Calculated properties

reactant complex of the gas-phase abstraction Ti(CH3CH(CH3)O)4 + H → Ti(CH3CH(CH3)O)3(CH3C(CH3)O) + H2, calculated as a doublet | PW6B95-D3(BJ)//ωB97X-D3(BJ) (remark: not checked against measurements) | ΔH(298 K) relative to separated reactants: -1.6 kJ mol⁻¹
reactant complex of the gas-phase abstraction Ni(tmeda)Cl2 + Cl → Ni(CH3N(CH3)CH2CHN(CH3)CH3)Cl2 + HCl, doublet; tmeda: tetramethylethylenediamine | r²SCAN-D4//ωB97X-D3(BJ) (remark: not checked against measurements; spin-contaminated) | ΔH(298 K) relative to separated reactants: -145.8 kJ mol⁻¹
the reactant complex of the gas-phase protolysis Pt(CH3O)F5 + CH3OH → Pt(CH3O)2F4 + HF, triplet | ωB97M-V//ωB97X-D3(BJ) (remark: not checked against measurements; a species has a lower, rearranged form; strong spin-orbit coupling is left out) | ΔH(298 K) relative to separated reactants: -119.1 kJ mol⁻¹
the reactant complex of the gas-phase protolysis RuOF4 + CH3OH → RuO(CH3O)F3 + HF, singlet | PW6B95-D3(BJ)//ωB97X-D3(BJ) (remark: not checked against measurements) | ΔH(298 K) relative to separated reactants: -57.8 kJ mol⁻¹
reactant complex of the gas-phase abstraction Cu(P(CH3)3)(acac) + O → Cu(P(CH2)(CH3)2)(acac) + OH, triplet; acac: acetylacetonate | r²SCAN-D4//ωB97X-D3(BJ) (remark: not checked against measurements) | ΔH(298 K) relative to separated reactants: -200.7 kJ mol⁻¹
the reactant complex of the gas-phase oxidative addition Ru(cod)(CO)2 + CH3OH → RuH(CH3O)(cod)(CO)2, singlet; cod: 1,5-cyclooctadiene | r²SCAN-D4//ωB97X-D3(BJ) (remark: not checked against measurements) | ΔH(298 K) relative to separated reactants: -35.5 kJ mol⁻¹
the product complex of the gas-phase silylation Cu(iPr-amd) + SiHCl3 → Cu(SiCl3) + HiPr-amd, singlet; HiPr-amd: N,N'-diisopropylacetamidine, iPr-amd: N,N'-diisopropylacetamidinate | PW6B95-D3(BJ)//ωB97X-D3(BJ) (remark: not checked against measurements) | ΔH(298 K) relative to separated reactants: -206.9 kJ mol⁻¹
the product complex of the gas-phase abstraction Al(CH3)3 + NH2 → Al(CH2)(CH3)2 + NH3, doublet | PBE0-D3(BJ)//ωB97X-D3(BJ) (remark: not checked against measurements) | ΔH(298 K) relative to separated reactants: -131.1 kJ mol⁻¹
product complex of the gas-phase protolysis Rh(EtCp)(CO)2 + CH3OH → Rh(CH3O)(CO)2 + EtCpH, singlet; EtCpH: 1-ethylcyclopentadiene | ωB97M-V//ωB97X-D3(BJ) (remark: not checked against measurements) | ΔH(298 K) relative to separated reactants: 71.4 kJ mol⁻¹
reactant complex of the gas-phase protolysis SnCl2 + (CH3)3CNH2 → Sn((CH3)3CNH)Cl + HCl, multiplicity: singlet | ωB97M-V//ωB97X-D3(BJ) (remark: not checked against measurements) | ΔH(298 K) relative to separated reactants: -108.6 kJ mol⁻¹
the reactant complex of the gas-phase ligand exchange AlF3 + SiCl(CH3)3 → AlClF2 + SiF(CH3)3, singlet | PBE0-D3(BJ)//ωB97X-D3(BJ) (remark: not checked against measurements) | ΔH(298 K) relative to separated reactants: -84.8 kJ mol⁻¹
intermediate in the gas-phase ligand metathesis B(CH2CH3)2(CH3) + Zn(C2H5)2 → B(CH2CH3)3 + Zn(C2H5)(CH3), singlet, with both the reactant and the product bonds | PBE0-D3(BJ)//ωB97X-D3(BJ) (remark: not checked against measurements) | ΔH(298 K) relative to separated reactants: -7.9 kJ mol⁻¹
post-reaction complex for the gas-phase ligand metathesis AlF3 + SiH(CH3)3 → AlHF2 + SiF(CH3)3, multiplicity: singlet | PW6B95-D3(BJ)//ωB97X-D3(BJ) (remark: not checked against measurements) | ΔH(298 K) relative to separated reactants: -79.7 kJ mol⁻¹
reactant complex of the gas-phase oxygen transfer Mo(CH2CHCHCH2)2 + N2O → MoO(CH2CHCHCH2)2 + N2, triplet multiplicity | PW6B95-D3(BJ)//ωB97X-D3(BJ) (remark: not checked against measurements) | ΔH(298 K) relative to separated reactants: -27.3 kJ mol⁻¹
reactant complex (RC) of the silylation GaF3(g) + SiHCl3(g) → Ga(SiCl3)F2(g) + HF(g), multiplicity: singlet | PW6B95-D3(BJ)//ωB97X-D3(BJ) (remark: not checked against measurements) | ΔH(298 K) relative to separated reactants: -44.7 kJ mol⁻¹
the reactant complex of the gas-phase protolysis MoCl4F + HF → MoCl3F2 + HCl, doublet | PW6B95-D3(BJ)//ωB97X-D3(BJ) (remark: not checked against measurements) | ΔH(298 K) relative to separated reactants: -18.7 kJ mol⁻¹
reactant complex of the gas-phase protonolysis Cu(acac)2 + HN(CH3)2 → Cu(N(CH3)2)(acac) + Hacac, doublet; Hacac: acetylacetone (enol), acac: acetylacetonate | PW6B95-D3(BJ)//ωB97X-D3(BJ) (remark: not checked against measurements) | ΔH(298 K) relative to separated reactants: -48.1 kJ mol⁻¹
intermediate of the gas-phase ligand exchange Pt(CH3)2(cod) + GeH4 → PtH(CH3)(cod) + GeH3CH3, singlet, whose only reacting bonds are the old Pt-C and the new Pt-H; cod: 1,5-cyclooctadiene | ωB97M-V//ωB97X-D3(BJ) (remark: not checked against measurements) | ΔH(298 K) relative to separated reactants: 12.1 kJ mol⁻¹
reactant complex of the gas-phase abstraction Al(CH3CH(CH3)O)(CH3)2 + O → Al(CH3CH(CH2)O)(CH3)2 + OH, triplet multiplicity | r²SCAN-D4//ωB97X-D3(BJ) (remark: not checked against measurements) | ΔH(298 K) relative to separated reactants: -186.3 kJ mol⁻¹
prereaction complex for gas-phase formation of IrH(OH)Cl3 from IrCl3 and H2O by oxidative addition (OA), triplet multiplicity | ωB97M-V//ωB97X-D3(BJ) (remark: not checked against measurements; strong spin-orbit coupling is left out) | ΔH(298 K) relative to separated reactants: -115.9 kJ mol⁻¹
product complex of the gas-phase silylation Co(acac)2 + Si2H6 → Co(SiH3)(acac) + SiH3OC(CH3)(CHC(CH3)(O)), quartet; acac: acetylacetonate | r²SCAN-D4//ωB97X-D3(BJ) (remark: not checked against measurements) | ΔH(298 K) relative to separated reactants: 47.0 kJ mol⁻¹
post-reaction complex for the gas-phase ligand metathesis InH(CH3)2 + BH3 → InH2(CH3) + BH2CH3, multiplicity: singlet | ωB97M-V//ωB97X-D3(BJ) (remark: not checked against measurements) | ΔH(298 K) relative to separated reactants: -140.1 kJ mol⁻¹
entrance-channel complex of the gas-phase Ta(CH3)3Cl2 + GeH3 → Ta(CH3)3Cl + GeH3Cl abstraction, calculated as a doublet | PW6B95-D3(BJ)//ωB97X-D3(BJ) (remark: not checked against measurements; strong spin-orbit coupling is left out) | ΔH(298 K) relative to separated reactants: -16.8 kJ mol⁻¹
product complex of the gas-phase protolysis Ni(Me-amd)2 + HI → Ni(Me-amd)I + HMe-amd, singlet; HMe-amd: N,N'-dimethylacetamidine, Me-amd: N,N'-dimethylacetamidinate | PBE0-D3(BJ)//ωB97X-D3(BJ) (remark: not checked against measurements) | ΔH(298 K) relative to separated reactants: -164.8 kJ mol⁻¹
product complex of the gas-phase ligand exchange Pt(acac)2 + SiH2Cl2 → PtH(acac) + SiHCl2OC(CH3)(CHC(CH3)(O)), singlet; acac: acetylacetonate | ωB97M-V//ωB97X-D3(BJ) (remark: not checked against measurements) | ΔH(298 K) relative to separated reactants: -80.3 kJ mol⁻¹
the product complex of the gas-phase ligand exchange Ni(acac)2 + AlI3 → Ni(acac)I + Al(acac)I2, triplet; acac: acetylacetonate | PBE0-D3(BJ)//ωB97X-D3(BJ) (remark: not checked against measurements; a ground state's spin is unsure) | ΔH(298 K) relative to separated reactants: -201.7 kJ mol⁻¹
the reactant complex of the gas-phase oxidative addition PtCl2(CO) + Cl2 → PtCl4(CO), singlet | r²SCAN-D4//ωB97X-D3(BJ) (remark: not checked against measurements) | ΔH(298 K) relative to separated reactants: -76.2 kJ mol⁻¹
initial complex formed between AlCl3 and CH3SH in the gas phase before protolytic cleavage to Al(CH3S)Cl2 and HCl, multiplicity: singlet | ωB97M-V//ωB97X-D3(BJ) (remark: not checked against measurements) | ΔH(298 K) relative to separated reactants: -98.2 kJ mol⁻¹
the reactant complex of the gas-phase protolysis Nb(CH3O)5 + N2H4 → Nb(NH2NH)(CH3O)4 + CH3OH, singlet | PBE0-D3(BJ)//ωB97X-D3(BJ) (remark: not checked against measurements) | ΔH(298 K) relative to separated reactants: -68.9 kJ mol⁻¹
product complex of the gas-phase protolysis ScCp3 + CH3OH → Sc(CH3O)Cp2 + CpH, multiplicity: singlet | PW6B95-D3(BJ)//ωB97X-D3(BJ) (remark: not checked against measurements) | ΔH(298 K) relative to separated reactants: -72.0 kJ mol⁻¹
encounter complex for gas-phase conversion of TiHF3 and AlH3 into TiH2F2 and AlH2F by ligand exchange, multiplicity: singlet | PBE0-D3(BJ)//ωB97X-D3(BJ) (remark: not checked against measurements) | ΔH(298 K) relative to separated reactants: -101.0 kJ mol⁻¹
reactant complex of the gas-phase oxidative addition NbHCp2 + HCl → NbH2Cp2Cl, triplet multiplicity | r²SCAN-D4//ωB97X-D3(BJ) (remark: not checked against measurements) | ΔH(298 K) relative to separated reactants: -36.8 kJ mol⁻¹